Computed values

r2SCAN ΔSCF run on InP, Cd_In–S_P pair, charge 0, atom: P with 1 Cd at 2.52 Å and 3 In at 2.53 to 2.54 Å, 2.5 Å from the defect (remark: such values missed their lab check, which had only other elements; one k-point can split like atoms by about 0.3 eV) finished: P 2p core-level shift relative to the perfect crystal = -0.24 eV, initial-state contribution to the P 2p core-level shift relative to the perfect crystal = -0.26 eV, final-state term of the P 2p CLS (referenced to the defect-free bulk) = 0.02 eV